Computed values

Within r2SCAN+SOC, KGeSb [P63mc] is found to have a hole mass (harmonic mean over directions) of 0.247 m_e.

RbLaTl2Br6 [R3] was studied in DFT-PBEsol, where its hole mass (harmonic mean over directions) equals 1.191 m_e.

CsRbAg2S2 [P4mm] was studied in DFT-r2SCAN (remark: doubtful), where its hole mass (harmonic mean over directions) equals 0.926 m_e.

Within DFT-r2SCAN, Cs3KAuCl3 [P4/mmm] is found to have a hole mass (harmonic mean over directions) of 0.707 m_e, a highest zone-centre vibration of the computed cell of 116.6 cm⁻¹ and an energy of mixing from K4AuCl3 and Cs4AuCl3 in the Pm-3m structure of 23.36 meV/atom.

Within rVV10, Se5S3 [P1] (remark: doubtful) is found to have a hole mass (harmonic mean over directions) of 0.857 m_e.

Within DFT-PBEsol, Cs2SnF3Br [I4mm] is found to have a hole mass (harmonic mean over directions) of 1.106 m_e.

LiCdGaTe3 [Cm] was studied in DFT-r2SCAN, where its hole mass (harmonic mean over directions) equals 0.360 m_e, its shear modulus (Hill average) equals 13.83 GPa, its Young's modulus (Hill average) equals 36.20 GPa, its Poisson's ratio (Hill average) equals 0.309 and its longitudinal speed of sound in a polycrystal equals 3.162 km/s.

AgZnSH [R-3m] was studied in DFT-r2SCAN, where its hole mass (harmonic mean over directions) equals 0.554 m_e.

Within DFT-r2SCAN, In5PAs4 [Imm2] (remark: doubtful: the gap is so narrow that the bands may be inverted) is found to have a hole mass (harmonic mean over directions) of 0.061 m_e.

SrLuCuSe2S [Cmc21] was studied in DFT-PBEsol, where its hole mass (harmonic mean over directions) equals 0.445 m_e, its shear modulus (Hill average) equals 23.27 GPa, its Young's modulus (Hill average) equals 61.27 GPa, its highest zone-centre vibration of the computed cell equals 275.8 cm⁻¹, its energy of mixing from SrLuCuSe3 and SrLuCuS3 in the Cmcm structure equals 9.691 meV/atom and its Poisson's ratio (Hill average) equals 0.317.

Within DFT-PBEsol, Cs2AuCl [Cmcm] is found to have a hole mass (harmonic mean over directions) of 0.413 m_e, a shear modulus (Hill average) of 6.37 GPa, a Young's modulus (Hill average) of 16.44 GPa, a Poisson's ratio (Hill average) of 0.291 and a longitudinal speed of sound in a polycrystal of 2.044 km/s.

Within rMS-RPBEl, HgGaAlTe2Se2 [C2] is found to have a hole mass (harmonic mean over directions) of 0.327 m_e and an energy of mixing from HgGaAlTe4 and HgGaAlSe4 in the I-4 structure of 6.403 meV/atom.

RbKSeS [P3m1] was studied in HLE17, where its hole mass (harmonic mean over directions) equals 2.875 m_e.

CuY3N2S2 [P-4m2] was studied in DFT-PBEsol, where its hole mass (harmonic mean over directions) equals 0.878 m_e, its shear modulus (Hill average) equals 9.17 GPa, its Young's modulus (Hill average) equals 26.59 GPa, its elastic constant C11 equals 133.1 GPa and its elastic constant C12 equals 70.65 GPa.

BeCdHgSe3 [Cm] was studied in TM, where its hole mass (harmonic mean over directions) equals 0.224 m_e.

ordered Cd0.875Hg0.125Se [P3m1] was studied in DFT-r2SCAN, where its hole mass (harmonic mean over directions) equals 0.262 m_e.

Within DFT-PBEsol, Na2GeMoN4 [I-4] is found to have a hole mass (harmonic mean over directions) of 1.895 m_e, a shear modulus (Hill average) of 39.87 GPa, a Young's modulus (Hill average) of 101.9 GPa, an elastic constant C11 of 137.1 GPa and an elastic constant C12 of 35.69 GPa.

Within DFT-r2SCAN, BeCdHgTe3 [P3m1] is found to have a hole mass (harmonic mean over directions) of 0.189 m_e.

sodium tribromide [P-1] was studied in MS-PBEl (remark: doubtful), where its hole mass (harmonic mean over directions) equals 4.088 m_e.

yttrium monoaluminate [R-3] was studied in r2SCAN+D3(BJ)-ATM, where its hole mass (harmonic mean over directions) equals 1.692 m_e.

Ga2SiS [I-42d] was studied in mBJ (remark: doubtful), where its hole mass (harmonic mean over directions) equals 0.615 m_e.

CaCdPH [P63mc] was studied in PBEsol+D3(BJ)-ATM, where its hole mass (harmonic mean over directions) equals 0.570 m_e, its shear modulus (Hill average) equals 41.34 GPa, its Young's modulus (Hill average) equals 101.3 GPa, its elastic constant C11 equals 124.9 GPa and its elastic constant C12 equals 40.50 GPa.

Within vdW-DF-cx, Rb2CaCl4 [I4/mmm] is found to have a hole mass (harmonic mean over directions) of 2.485 m_e, a shear modulus (Hill average) of 11.43 GPa, a Young's modulus (Hill average) of 29.58 GPa, an elastic constant C11 of 57.24 GPa and an elastic constant C12 of 5.39 GPa.

ordered Hf0.25Zr0.75O2 [P2/m] was studied in r2SCAN+D3(BJ), where its hole mass (harmonic mean over directions) equals 1.960 m_e.